Relaxed structures from a DFT study of the ligand transfer F* + Ga(NMe2)3 → NMe2* + GaF(NMe2)2, which hands NMe2 to a top Zr atom (originally bonded to 6 F) on β-ZrF4(-111)

They can include metastable forms and reference structures, such as a clean host or a free molecule. Learned potentials proposed many of the starting structures, and made any amorphous part.

A slab (C6F108GaH18N3Zr27), relaxed in r2SCAN+rVV10 with the first 40 atoms held:
163
Lattice="12.5928 0 0 -5.6259 14.2797 0 0 0 27.5" pbc="T T F"
F 6.562 5.092 6
F 6.148 13.282 6.017
F -0.37 8.184 6.238
F 1.135 10.67 6.421
F 6.27 8.835 6.526
F -0.159 4.394 6.559
F 0.443 13.901 6.705
F 3.51 0.959 6.776
F 0.489 1.557 6.794
F 4.364 11.042 6.801
F -3.847 11.376 6.829
F 8.179 2.036 6.931
F 2.119 6.652 6.933
F -2.265 6.295 7.135
F 5.268 2.695 7.272
Zr 12.093 0.12 7.498
Zr 0.02 9.569 7.461
F -1.667 10.677 7.642
F 10.385 1.208 7.726
Zr 5.885 4.556 7.659
F 4.163 5.598 7.713
Zr 5.387 9.849 7.846
Zr 4.942 0.502 7.925
Zr -1.109 5.087 8.024
F 9.955 3.728 8.215
F 3.912 8.376 8.154
F -2.123 13.208 8.306
F -4.617 13.315 8.34
F 6.993 10.913 8.529
F 7.528 3.866 8.616
F 1.436 8.527 8.563
Zr -3.421 11.593 8.655
F 5.202 13.104 8.728
Zr 8.681 2.07 8.759
F 0.542 6.084 8.799
Zr 2.582 6.747 8.757
F -1.248 8.412 8.835
F 6.688 1.378 8.873
F 6.454 6.139 8.859
F 0.396 10.797 9.154
F 6.266 8.594 9.341
F -0.293 3.619 9.38
F -3.407 9.604 9.398
F 8.806 0.093 9.461
F -0.157 0.971 9.474
F 4.014 1.587 9.534
F 4.395 10.834 9.532
F 0.055 13.406 9.451
F 5.018 4.001 9.565
F 2.645 4.792 9.665
F -1.969 6.078 9.755
F 4.327 6.813 10.08
F 8.283 7.274 10.14
F 10.355 2.146 10.18
F -1.768 11.542 10.172
F 2.145 12.139 10.179
F 1.711 2.537 10.423
Zr -2.421 7.994 10.415
Zr 4.069 12.694 10.38
F -4.283 12.029 10.614
Zr 6.238 7.14 10.727
F 7.934 2.627 10.805
Zr 3.62 3.179 10.753
F 1.863 7.258 10.811
Zr 0.131 11.915 10.83
Zr -0.32 2.313 10.986
F -0.489 7.891 11.143
F 5.949 12.738 11.12
F 6.793 5.168 11.225
F 0.787 9.947 11.442
F 5.589 2.82 11.63
F 5.64 8.984 11.611
F -0.843 4.253 11.713
F -2.537 9.367 11.838
F -0.487 13.786 11.817
F 0.258 0.455 11.861
F 3.747 14.076 11.897
F 3.998 11.327 11.989
F 3.483 1.682 12.125
F 9.221 4.306 12.105
F 3.498 4.62 12.142
F -2.55 6.716 12.126
F 3.113 8.941 12.193
F -3.115 13.608 12.283
F 5.034 6.662 12.442
F 7.456 7.399 12.411
F 10.847 1.956 12.527
Zr 7.281 3.619 12.479
Zr 1.067 8.182 12.492
F -1.012 11.435 12.531
F 1.439 12.142 12.487
Zr 7.548 12.762 12.508
F 0.895 2.691 12.741
F -3.771 11.182 13.095
F 6.284 11.152 13.137
F -0.13 6.536 13.183
Zr -1.787 5.143 13.317
Zr 4.715 9.739 13.269
F 8.146 2.004 13.412
F 2.341 6.718 13.39
Zr 4.096 0.055 13.48
F 5.551 4.214 13.645
F -0.726 8.907 13.563
F 5.565 13.574 13.612
F 7.772 5.195 13.823
Zr 9.896 0.736 13.882
F 1.584 9.69 13.935
Zr 4.05 5.695 14.044
Zr -2.11 10.398 13.999
F 5.164 1.509 14.136
F 9.109 8.757 14.128
F 6.461 8.89 14.231
F -0.174 4.325 14.315
F -4.72 13.293 14.31
F 2.877 13.51 14.274
F 2.529 1.198 14.394
F 10.023 3.721 14.392
F 2.789 3.954 14.407
F 4.085 8.239 14.387
F 0.249 13.388 14.354
Zr 7.772 7.235 14.505
F 3.634 10.995 14.488
Zr 1.583 11.79 14.546
F -2.141 12.669 14.464
F 9.785 6.378 14.634
F -0.554 1.619 14.692
Zr 1.13 2.702 14.859
F 5.872 6.424 14.855
F -0.253 10.981 14.958
F 9.667 1.098 15.715
F 3.506 5.969 15.823
F -2.617 10.421 15.814
H 4.248 2.433 16.135
H 5.126 3.948 16.328
F 1.027 4.026 16.408
F 7.876 7.424 16.37
F 1.886 11.981 16.393
H -3.688 13.861 16.36
H 3.321 0.639 16.731
H 12.291 0.352 16.843
N 1.423 1.588 16.84
C 4.721 3.077 16.875
C 2.29 0.401 16.989
H -0.628 2.045 17.24
H 5.59 2.538 17.281
C 0.081 1.228 17.372
Ga 2.026 3.147 17.943
N 3.806 3.486 17.905
H 2.281 0.065 18.032
H 4.72 5.361 18.227
H -0.638 4.303 18.313
H 0.143 1.004 18.441
C 4.376 4.482 18.79
C -0.363 3.993 19.322
H 5.239 4.079 19.34
N 1.034 3.632 19.388
H 3.637 4.822 19.517
H -1.032 3.171 19.624
H -0.57 4.839 19.991
H 2.522 3.014 20.737
C 1.465 3.29 20.726
H 0.895 2.447 21.149
H 1.336 4.141 21.409

A slab (C6F108GaH18N3Zr27), relaxed in r2SCAN+rVV10 with the first 40 atoms held:
163
Lattice="12.5928 0 0 -5.6259 14.2797 0 0 0 27.5" pbc="T T F"
F 6.562 5.092 6
F 6.148 13.282 6.017
F -0.37 8.184 6.238
F 1.135 10.67 6.421
F 6.27 8.835 6.526
F -0.159 4.394 6.559
F 0.443 13.901 6.705
F 3.51 0.959 6.776
F 0.489 1.557 6.794
F 4.364 11.042 6.801
F -3.847 11.376 6.829
F 8.179 2.036 6.931
F 2.119 6.652 6.933
F -2.265 6.295 7.135
F 5.268 2.695 7.272
Zr 12.093 0.12 7.498
Zr 0.02 9.569 7.461
F -1.667 10.677 7.642
F 10.385 1.208 7.726
Zr 5.885 4.556 7.659
F 4.163 5.598 7.713
Zr 5.387 9.849 7.846
Zr 4.942 0.502 7.925
Zr -1.109 5.087 8.024
F 9.955 3.728 8.215
F 3.912 8.376 8.154
F -2.123 13.208 8.306
F -4.617 13.315 8.34
F 6.993 10.913 8.529
F 7.528 3.866 8.616
F 1.436 8.527 8.563
Zr -3.421 11.593 8.655
F 5.202 13.104 8.728
Zr 8.681 2.07 8.759
F 0.542 6.084 8.799
Zr 2.582 6.747 8.757
F -1.248 8.412 8.835
F 6.688 1.378 8.873
F 6.454 6.139 8.859
F 0.396 10.797 9.154
F 6.271 8.595 9.338
F -0.292 3.628 9.392
F -3.405 9.603 9.4
F 8.805 0.093 9.461
F -0.15 0.975 9.476
F 4.006 1.573 9.54
F 4.393 10.835 9.529
F 0.048 13.415 9.464
F 5.025 3.986 9.565
F 2.648 4.78 9.653
F -1.968 6.075 9.758
F 4.326 6.812 10.078
F 8.286 7.271 10.141
F 10.355 2.148 10.165
F -1.77 11.544 10.171
F 2.14 12.143 10.177
Zr -2.419 7.991 10.416
Zr 4.066 12.694 10.381
F 1.709 2.539 10.452
F -4.285 12.027 10.611
Zr 6.236 7.145 10.726
F 7.942 2.631 10.797
Zr 3.625 3.17 10.751
F 1.864 7.25 10.816
Zr 0.127 11.918 10.833
Zr -0.33 2.314 10.989
F -0.486 7.878 11.148
F 5.946 12.741 11.119
F 6.777 5.17 11.225
F 0.78 9.944 11.444
F 5.599 2.806 11.642
F 5.633 8.987 11.607
F -0.845 4.263 11.732
F -2.524 9.366 11.836
F -0.498 13.798 11.84
F 0.251 0.459 11.872
F 3.749 14.075 11.899
F 3.991 11.325 11.983
F 9.222 4.324 12.086
F 3.53 4.644 12.102
F -2.545 6.721 12.139
F 3.489 1.698 12.152
F 3.109 8.932 12.194
F -3.125 13.611 12.287
F 5.032 6.675 12.445
F 7.458 7.404 12.405
F 10.817 1.959 12.501
Zr 7.296 3.626 12.47
Zr 1.072 8.182 12.496
F -1.019 11.44 12.53
F 1.432 12.145 12.484
Zr 7.546 12.757 12.505
F 0.839 2.71 12.756
F -3.765 11.174 13.082
F 6.281 11.152 13.13
F -0.12 6.521 13.195
Zr -1.788 5.15 13.328
Zr 4.71 9.741 13.272
F 8.127 1.997 13.4
F 2.352 6.716 13.407
Zr 4.075 0.058 13.504
F -0.722 8.9 13.567
F 5.564 13.579 13.623
F 5.56 4.195 13.654
F 7.777 5.2 13.814
Zr 9.9 0.747 13.885
F 1.584 9.698 13.93
Zr 4.053 5.657 14.02
Zr -2.11 10.392 13.995
F 9.112 8.753 14.118
F 6.461 8.895 14.222
F 4.997 1.52 14.322
F 2.803 3.909 14.321
F -4.724 13.238 14.319
F 0.25 13.411 14.348
F 2.875 13.51 14.267
F 2.404 1.157 14.365
F 9.998 3.706 14.359
F -0.199 4.336 14.414
F 4.076 8.275 14.416
Zr 7.764 7.241 14.5
F 3.633 11.009 14.481
Zr 1.585 11.803 14.545
F -2.151 12.672 14.478
F 9.781 6.374 14.647
F -0.642 1.654 14.685
F 5.871 6.428 14.828
Zr 1.102 2.698 14.868
F -0.255 10.995 14.945
F 9.592 1.104 15.709
F 3.576 5.861 15.827
F -2.607 10.405 15.812
F 1.348 4.035 16.39
F 7.862 7.452 16.362
F 1.886 11.964 16.395
H -5.395 13.948 16.377
H 2.597 0.055 16.526
H 10.995 2.94 16.693
N 1.116 1.544 16.829
H 3.248 1.695 16.78
C 0.125 0.48 17.099
H 11.707 0.877 17.051
C 2.469 0.989 17.08
H 10.504 4.536 17.267
C 10.739 3.508 17.588
H 3.576 4.206 17.753
H 9.814 3.07 17.987
H 0.285 0.075 18.104
H 2.61 0.783 18.145
Ga 0.918 3.081 18.113
N -0.789 3.475 18.564
H 4.319 2.868 18.666
C 3.641 3.737 18.736
N 2.328 3.386 19.228
H 4.119 4.461 19.408
H -1.304 5.313 19.49
C -1.076 4.267 19.742
H 10.652 3.863 20.284
H -0.223 4.272 20.422
C 2.367 2.784 20.543
H 2.983 1.869 20.573
H 1.363 2.516 20.883
H 2.791 3.48 21.279

A slab (C6F108GaH18N3Zr27), relaxed in r2SCAN+rVV10 with the first 40 atoms held:
163
Lattice="12.5928 0 0 -5.6259 14.2797 0 0 0 27.5" pbc="T T F"
F 6.562 5.092 6
F 6.148 13.282 6.017
F -0.37 8.184 6.238
F 1.135 10.67 6.421
F 6.27 8.835 6.526
F -0.159 4.394 6.559
F 0.443 13.901 6.705
F 3.51 0.959 6.776
F 0.489 1.557 6.794
F 4.364 11.042 6.801
F -3.847 11.376 6.829
F 8.179 2.036 6.931
F 2.119 6.652 6.933
F -2.265 6.295 7.135
F 5.268 2.695 7.272
Zr 12.093 0.12 7.498
Zr 0.02 9.569 7.461
F -1.667 10.677 7.642
F 10.385 1.208 7.726
Zr 5.885 4.556 7.659
F 4.163 5.598 7.713
Zr 5.387 9.849 7.846
Zr 4.942 0.502 7.925
Zr -1.109 5.087 8.024
F 9.955 3.728 8.215
F 3.912 8.376 8.154
F -2.123 13.208 8.306
F -4.617 13.315 8.34
F 6.993 10.913 8.529
F 7.528 3.866 8.616
F 1.436 8.527 8.563
Zr -3.421 11.593 8.655
F 5.202 13.104 8.728
Zr 8.681 2.07 8.759
F 0.542 6.084 8.799
Zr 2.582 6.747 8.757
F -1.248 8.412 8.835
F 6.688 1.378 8.873
F 6.454 6.139 8.859
F 0.396 10.797 9.154
F 6.267 8.594 9.341
F -0.295 3.622 9.385
F -3.407 9.605 9.399
F 8.805 0.092 9.46
F -0.156 0.973 9.474
F 4.012 1.584 9.535
F 4.394 10.835 9.531
F 0.056 13.406 9.451
F 5.018 3.998 9.563
F 2.643 4.789 9.659
F -1.969 6.077 9.754
F 4.327 6.813 10.082
F 8.283 7.273 10.14
F 10.354 2.145 10.181
F -1.768 11.542 10.172
F 2.145 12.138 10.178
F 1.708 2.539 10.429
Zr -2.421 7.992 10.416
Zr 4.068 12.694 10.379
F -4.284 12.031 10.614
Zr 6.238 7.142 10.727
F 7.934 2.628 10.805
Zr 3.619 3.179 10.752
F 1.863 7.257 10.811
Zr 0.131 11.914 10.829
Zr -0.321 2.313 10.989
F -0.489 7.888 11.143
F 5.948 12.742 11.12
F 6.788 5.169 11.227
F 0.786 9.946 11.442
F 5.588 2.82 11.628
F 5.642 8.988 11.61
F -0.844 4.252 11.719
F -2.537 9.366 11.838
F -0.486 13.786 11.815
F 0.259 0.456 11.861
F 3.742 14.074 11.897
F 3.999 11.328 11.987
F 3.479 1.687 12.13
F 9.219 4.307 12.109
F 3.513 4.636 12.123
F -2.546 6.715 12.127
F 3.113 8.941 12.193
F -3.114 13.611 12.283
F 5.036 6.672 12.448
F 7.459 7.4 12.409
F 10.844 1.953 12.528
Zr 7.278 3.62 12.479
Zr 1.067 8.181 12.492
F -1.013 11.435 12.531
F 1.438 12.141 12.488
Zr 7.548 12.763 12.506
F 0.89 2.691 12.747
F -3.773 11.184 13.094
F 6.283 11.157 13.139
F -0.127 6.534 13.187
Zr -1.785 5.141 13.323
Zr 4.714 9.74 13.269
F 8.141 2.003 13.412
F 2.344 6.723 13.389
Zr 4.1 0.055 13.479
F 5.548 4.212 13.648
F -0.727 8.905 13.562
F 5.561 13.579 13.615
F 7.766 5.195 13.824
Zr 9.887 0.736 13.88
F 1.582 9.69 13.935
Zr 4.047 5.69 14.04
Zr -2.112 10.396 13.997
F 5.177 1.507 14.122
F 9.107 8.757 14.127
F 6.459 8.891 14.228
F -0.175 4.324 14.333
F -4.722 13.3 14.307
F 2.87 13.511 14.274
F 2.54 1.199 14.41
F 10.019 3.719 14.393
F 2.785 3.956 14.366
F 4.081 8.254 14.398
F 0.246 13.385 14.356
Zr 7.767 7.236 14.504
F 3.632 11 14.485
Zr 1.58 11.787 14.547
F -2.142 12.668 14.462
F 9.781 6.379 14.632
F -0.556 1.63 14.697
Zr 1.133 2.695 14.866
F 5.867 6.426 14.857
F -0.256 10.979 14.959
F 9.664 1.096 15.714
F 3.499 5.96 15.82
F -2.62 10.421 15.812
H 4.126 2.513 16.025
H -3.686 13.823 16.309
F 1.105 3.993 16.397
H 5.053 3.967 16.395
F 7.876 7.433 16.368
F 1.885 11.977 16.394
H 12.24 0.306 16.703
H 3.298 0.604 16.761
C 4.646 3.036 16.827
N 1.383 1.516 16.877
C 2.266 0.334 16.985
H 5.513 2.42 17.111
C 0.03 1.108 17.337
H -0.667 1.946 17.296
N 3.786 3.301 17.946
Ga 1.997 3.012 18.01
H -3.382 14.225 18.008
H 0.07 0.743 18.366
H 4.761 5.051 18.63
H 1.727 5.598 18.917
C 4.443 4.062 18.99
H -0.034 5.422 18.966
H 5.339 3.538 19.349
C 0.906 5.107 19.447
N 1.085 3.665 19.452
H -0.965 3.095 19.697
H 3.772 4.202 19.837
C 0.028 2.986 20.165
H 0.241 1.92 20.263
H 0.896 5.492 20.475
H -0.051 3.392 21.181

A slab (C2F107H6NZr27), relaxed in r2SCAN+rVV10 with the first 40 atoms held:
143
Lattice="12.5928 0 0 -5.6259 14.2797 0 0 0 27.5" pbc="T T F"
F 6.562 5.092 6
F 6.148 13.282 6.017
F -0.37 8.184 6.238
F 1.135 10.67 6.421
F 6.27 8.835 6.526
F -0.159 4.394 6.559
F 0.443 13.901 6.705
F 3.51 0.959 6.776
F 0.489 1.557 6.794
F 4.364 11.042 6.801
F -3.847 11.376 6.829
F 8.179 2.036 6.931
F 2.119 6.652 6.933
F -2.265 6.295 7.135
F 5.268 2.695 7.272
Zr 12.093 0.12 7.498
Zr 0.02 9.569 7.461
F -1.667 10.677 7.642
F 10.385 1.208 7.726
Zr 5.885 4.556 7.659
F 4.163 5.598 7.713
Zr 5.387 9.849 7.846
Zr 4.942 0.502 7.925
Zr -1.109 5.087 8.024
F 9.955 3.728 8.215
F 3.912 8.376 8.154
F -2.123 13.208 8.306
F -4.617 13.315 8.34
F 6.993 10.913 8.529
F 7.528 3.866 8.616
F 1.436 8.527 8.563
Zr -3.421 11.593 8.655
F 5.202 13.104 8.728
Zr 8.681 2.07 8.759
F 0.542 6.084 8.799
Zr 2.582 6.747 8.757
F -1.248 8.412 8.835
F 6.688 1.378 8.873
F 6.454 6.139 8.859
F 0.396 10.797 9.154
F 6.273 8.589 9.334
F -0.265 3.613 9.354
F -3.404 9.606 9.405
F 8.811 0.096 9.464
F -0.181 0.931 9.487
F 4.406 10.836 9.538
F 0.06 13.411 9.456
F 4.059 1.548 9.586
F 5.007 3.98 9.566
F 2.638 4.786 9.675
F -1.963 6.078 9.754
F 4.331 6.811 10.075
F 8.291 7.27 10.141
F 10.354 2.169 10.159
F -1.762 11.547 10.17
F 2.154 12.141 10.178
F 1.739 2.464 10.332
Zr -2.414 7.994 10.419
Zr 4.08 12.699 10.386
F -4.269 12.043 10.618
Zr 6.245 7.137 10.723
F 7.935 2.635 10.808
Zr 3.607 3.162 10.761
F 1.872 7.259 10.81
Zr 0.136 11.924 10.829
Zr -0.312 2.319 10.946
F -0.477 7.897 11.141
F 5.967 12.771 11.113
F 6.783 5.161 11.234
F 0.807 9.955 11.437
F 5.66 8.983 11.604
F 5.584 2.805 11.655
F -0.882 4.278 11.68
F -2.521 9.368 11.84
F -0.491 13.799 11.836
F 0.299 0.493 11.897
F 3.76 14.088 11.893
F 4.015 11.332 11.994
F 9.213 4.321 12.128
F 3.52 4.63 12.128
F -2.532 6.717 12.132
F 3.44 1.724 12.211
F 3.134 8.939 12.183
F -3.102 13.62 12.32
F 5.038 6.675 12.433
F 7.466 7.381 12.411
F 10.865 1.964 12.49
Zr 7.284 3.614 12.49
Zr 1.084 8.197 12.485
F -1.001 11.435 12.525
F 1.445 12.154 12.485
Zr 7.558 12.771 12.519
F 0.908 2.846 12.587
F 6.308 11.136 13.108
F -3.752 11.185 13.098
F -0.113 6.529 13.179
Zr -1.75 5.146 13.315
Zr 4.736 9.734 13.265
F 8.176 2.009 13.412
F 2.343 6.734 13.399
Zr 4.115 0.046 13.523
F -0.701 8.906 13.56
F 5.574 13.533 13.578
F 5.535 4.222 13.664
Zr 9.952 0.741 13.878
F 7.773 5.173 13.854
F 1.614 9.697 13.924
Zr 4.06 5.712 14.031
Zr -2.092 10.398 14
F 9.126 8.75 14.121
F 5.123 1.521 14.212
F 6.475 8.892 14.226
F -4.72 13.263 14.33
F 2.915 13.507 14.27
F 10.105 3.691 14.372
F 2.725 4.027 14.381
F -0.104 4.359 14.398
F 4.099 8.224 14.38
F 0.276 13.404 14.359
F 2.518 1.094 14.547
Zr 7.788 7.229 14.502
F 3.665 10.986 14.493
Zr 1.62 11.802 14.543
F -2.117 12.645 14.484
F -0.553 1.509 14.616
F 9.801 6.359 14.63
Zr 1.135 2.654 14.72
F 5.888 6.44 14.84
F -0.218 10.989 14.938
F 9.678 1.109 15.7
F 3.577 5.92 15.843
F -2.559 10.374 15.824
F 7.901 7.431 16.365
F 1.906 11.979 16.393
H 0.945 0.909 16.67
N 1.139 3.024 16.66
H 1.286 5.09 16.905
C 0.956 1.76 17.367
C 1.154 4.193 17.508
H 0.003 1.742 17.907
H 1.778 1.583 18.069
H 0.217 4.277 18.071
H 1.98 4.142 18.225

A slab (C6F108GaH18N3Zr27), relaxed in r2SCAN+rVV10 with the first 40 atoms held:
163
Lattice="12.5928 0 0 -5.6259 14.2797 0 0 0 27.5" pbc="T T F"
F 6.562 5.092 6
F 6.148 13.282 6.017
F -0.37 8.184 6.238
F 1.135 10.67 6.421
F 6.27 8.835 6.526
F -0.159 4.394 6.559
F 0.443 13.901 6.705
F 3.51 0.959 6.776
F 0.489 1.557 6.794
F 4.364 11.042 6.801
F -3.847 11.376 6.829
F 8.179 2.036 6.931
F 2.119 6.652 6.933
F -2.265 6.295 7.135
F 5.268 2.695 7.272
Zr 12.093 0.12 7.498
Zr 0.02 9.569 7.461
F -1.667 10.677 7.642
F 10.385 1.208 7.726
Zr 5.885 4.556 7.659
F 4.163 5.598 7.713
Zr 5.387 9.849 7.846
Zr 4.942 0.502 7.925
Zr -1.109 5.087 8.024
F 9.955 3.728 8.215
F 3.912 8.376 8.154
F -2.123 13.208 8.306
F -4.617 13.315 8.34
F 6.993 10.913 8.529
F 7.528 3.866 8.616
F 1.436 8.527 8.563
Zr -3.421 11.593 8.655
F 5.202 13.104 8.728
Zr 8.681 2.07 8.759
F 0.542 6.084 8.799
Zr 2.582 6.747 8.757
F -1.248 8.412 8.835
F 6.688 1.378 8.873
F 6.454 6.139 8.859
F 0.396 10.797 9.154
F 6.264 8.595 9.343
F -0.299 3.62 9.391
F -3.407 9.601 9.399
F 8.8 0.092 9.458
F -0.139 0.982 9.473
F 3.991 1.575 9.535
F 4.39 10.835 9.528
F 0.049 13.418 9.462
F 5.027 3.983 9.562
F 2.649 4.778 9.647
F -1.97 6.077 9.757
F 4.324 6.809 10.081
F 8.28 7.273 10.148
F 10.354 2.137 10.168
F -1.771 11.542 10.169
F 2.139 12.143 10.173
Zr -2.421 7.992 10.414
Zr 4.062 12.696 10.381
F 1.698 2.562 10.492
F -4.284 12.016 10.606
Zr 3.625 3.172 10.748
Zr 6.229 7.147 10.732
F 7.937 2.638 10.799
F 1.865 7.248 10.818
Zr 0.126 11.92 10.829
Zr -0.332 2.304 11.004
F -0.486 7.9 11.143
F 5.946 12.699 11.115
F 6.75 5.17 11.236
F 0.808 9.953 11.433
F 5.592 2.806 11.642
F 5.65 8.991 11.619
F -0.832 4.257 11.713
F -2.536 9.358 11.842
F -0.523 13.782 11.834
F 0.214 0.43 11.858
F 3.764 14.077 11.896
F 3.981 11.327 11.985
F 3.48 1.7 12.149
F 9.208 4.339 12.081
F 3.538 4.651 12.092
F -2.534 6.722 12.132
F 3.123 8.931 12.193
F -3.141 13.612 12.276
F 7.456 7.381 12.412
F 10.804 1.965 12.505
Zr 7.286 3.622 12.474
F 5.007 6.695 12.458
Zr 1.073 8.197 12.49
F -1.005 11.404 12.518
F 1.43 12.166 12.481
Zr 7.544 12.743 12.49
F 0.802 2.632 12.82
F -3.776 11.158 13.074
F 6.275 11.154 13.148
F -0.115 6.529 13.184
Zr -1.774 5.142 13.305
Zr 4.706 9.751 13.277
F 8.121 2.001 13.398
F 2.352 6.774 13.432
Zr 4.061 0.07 13.501
F -0.717 8.898 13.571
F 5.535 13.57 13.645
F 5.518 4.199 13.663
F 7.754 5.18 13.832
Zr 9.902 0.763 13.905
F 1.588 9.718 13.92
Zr 4.025 5.656 14.016
Zr -2.113 10.39 13.99
F 9.118 8.739 14.135
F 6.471 8.891 14.228
F 5.057 1.521 14.251
F 10.001 3.7 14.338
F 2.562 4.109 14.271
F -4.744 13.231 14.305
F 2.862 13.531 14.272
F 2.435 1.123 14.379
F -0.182 4.331 14.363
F -2.15 12.636 14.431
F 0.232 13.406 14.356
Zr 7.755 7.23 14.504
F 4.068 8.332 14.461
F 3.629 11.036 14.481
Zr 1.579 11.817 14.541
F 9.784 6.35 14.633
F 11.891 1.624 14.727
F 5.861 6.442 14.821
Zr 1.079 2.642 14.959
F -0.255 10.987 14.951
F 9.527 1.147 15.721
F 3.614 5.866 15.849
F -2.624 10.421 15.809
H -3.533 13.533 16.181
H 0.201 5.742 16.283
H 6.652 13.707 16.274
F 2.601 2.911 16.418
F 7.885 7.398 16.373
F 1.873 11.984 16.395
H -1.717 4.401 16.513
H 3.11 0.594 16.761
N 1.019 0.962 16.826
C 2.18 0.048 16.92
H 10.966 2.696 16.921
N 0.245 3.708 16.879
H 1.78 5.178 16.854
C 0.707 5.105 17.014
C 12.395 0.171 17.066
H 11.508 0.797 17.084
C -1.204 3.672 17.143
Ga 1.349 2.498 17.899
H -3.405 13.863 17.911
H 0.465 5.487 18.012
H 6.838 13.917 18.021
H -1.41 3.929 18.188
H 2.452 4.69 19.402
N 1.923 2.663 19.597
H 1.585 0.638 20.052
C 2.598 3.85 20.082
H 3.681 3.691 20.182
C 2.127 1.503 20.441
H 3.189 1.229 20.523
H 2.212 4.142 21.067
H 1.755 1.695 21.455

A slab (C6F108GaH18N3Zr27), relaxed in r2SCAN+rVV10 with the first 40 atoms held:
163
Lattice="12.5928 0 0 -5.6259 14.2797 0 0 0 27.5" pbc="T T F"
F 6.562 5.092 6
F 6.148 13.282 6.017
F -0.37 8.184 6.238
F 1.135 10.67 6.421
F 6.27 8.835 6.526
F -0.159 4.394 6.559
F 0.443 13.901 6.705
F 3.51 0.959 6.776
F 0.489 1.557 6.794
F 4.364 11.042 6.801
F -3.847 11.376 6.829
F 8.179 2.036 6.931
F 2.119 6.652 6.933
F -2.265 6.295 7.135
F 5.268 2.695 7.272
Zr 12.093 0.12 7.498
Zr 0.02 9.569 7.461
F -1.667 10.677 7.642
F 10.385 1.208 7.726
Zr 5.885 4.556 7.659
F 4.163 5.598 7.713
Zr 5.387 9.849 7.846
Zr 4.942 0.502 7.925
Zr -1.109 5.087 8.024
F 9.955 3.728 8.215
F 3.912 8.376 8.154
F -2.123 13.208 8.306
F -4.617 13.315 8.34
F 6.993 10.913 8.529
F 7.528 3.866 8.616
F 1.436 8.527 8.563
Zr -3.421 11.593 8.655
F 5.202 13.104 8.728
Zr 8.681 2.07 8.759
F 0.542 6.084 8.799
Zr 2.582 6.747 8.757
F -1.248 8.412 8.835
F 6.688 1.378 8.873
F 6.454 6.139 8.859
F 0.396 10.797 9.154
F 6.264 8.595 9.343
F -0.299 3.619 9.39
F -3.407 9.602 9.398
F 8.8 0.092 9.458
F -0.138 0.982 9.473
F 3.992 1.576 9.535
F 4.39 10.835 9.528
F 0.049 13.418 9.462
F 5.027 3.983 9.562
F 2.649 4.779 9.647
F -1.97 6.077 9.757
F 4.324 6.81 10.081
F 8.28 7.273 10.148
F 10.354 2.137 10.168
F -1.771 11.542 10.168
F 2.139 12.143 10.173
Zr -2.422 7.992 10.413
Zr 4.062 12.696 10.382
F 1.699 2.562 10.491
F -4.283 12.016 10.606
Zr 3.625 3.173 10.748
Zr 6.23 7.147 10.732
F 7.936 2.637 10.799
F 1.865 7.248 10.818
Zr 0.126 11.921 10.829
Zr -0.331 2.304 11.004
F -0.486 7.898 11.143
F 5.946 12.697 11.114
F 6.752 5.17 11.235
F 0.806 9.953 11.433
F 5.592 2.806 11.642
F 5.65 8.992 11.619
F -0.83 4.258 11.712
F -2.535 9.359 11.841
F -0.524 13.782 11.834
F 0.213 0.428 11.857
F 3.766 14.078 11.896
F 3.98 11.326 11.986
F 3.48 1.7 12.148
F 9.209 4.338 12.079
F 3.539 4.651 12.093
F -2.536 6.723 12.132
F 3.122 8.931 12.192
F -3.142 13.612 12.278
F 7.457 7.382 12.412
F 10.804 1.967 12.505
Zr 7.285 3.622 12.474
F 5.009 6.694 12.457
Zr 1.073 8.196 12.489
F -1.006 11.405 12.518
F 1.429 12.166 12.48
Zr 7.543 12.743 12.49
F 0.804 2.629 12.82
F -3.775 11.159 13.076
F 6.275 11.153 13.149
F -0.117 6.528 13.186
Zr -1.776 5.141 13.302
Zr 4.706 9.749 13.277
F 8.121 2.001 13.397
F 2.35 6.772 13.428
Zr 4.062 0.07 13.502
F -0.717 8.899 13.57
F 5.535 13.571 13.644
F 5.519 4.201 13.662
F 7.756 5.181 13.83
Zr 9.904 0.764 13.904
F 1.589 9.718 13.919
Zr 4.025 5.659 14.017
Zr -2.111 10.39 13.99
F 9.118 8.74 14.134
F 5.058 1.521 14.25
F 6.471 8.89 14.228
F 9.998 3.7 14.337
F 2.563 4.111 14.273
F -4.746 13.232 14.306
F 2.865 13.529 14.271
F 2.436 1.125 14.38
F -0.184 4.325 14.356
F -2.15 12.637 14.434
F 0.233 13.406 14.355
Zr 7.758 7.23 14.503
F 4.069 8.322 14.456
F 3.631 11.032 14.483
Zr 1.581 11.818 14.54
F 9.787 6.35 14.635
F 11.889 1.625 14.726
F 5.864 6.441 14.822
F -0.253 10.989 14.95
Zr 1.08 2.644 14.96
F 9.524 1.149 15.719
F 3.612 5.873 15.848
F -2.614 10.414 15.811
H 0.267 5.738 16.198
H -3.549 13.556 16.15
H 6.625 13.735 16.275
F 2.592 2.913 16.42
F 7.889 7.397 16.373
F 1.873 11.986 16.395
H -1.711 4.45 16.504
H 3.099 0.594 16.774
N 1.01 0.976 16.826
C 2.163 0.052 16.909
H 10.947 2.739 16.894
N 0.239 3.729 16.879
H 1.793 5.181 16.904
C 0.71 5.125 16.989
C 12.38 0.193 17.07
H 11.498 0.827 17.097
C -1.212 3.707 17.13
Ga 1.322 2.511 17.907
H 0.4 5.554 17.948
H -3.438 13.839 17.887
H 6.826 13.936 18.022
H -1.426 3.957 18.175
N 1.846 2.667 19.619
H 1.777 4.769 19.637
H 2.037 0.594 19.915
C 2.148 3.941 20.241
C 2.311 1.534 20.394
H 3.229 4.086 20.376
H 3.403 1.542 20.523
H 1.677 4.01 21.231
H 1.859 1.54 21.394
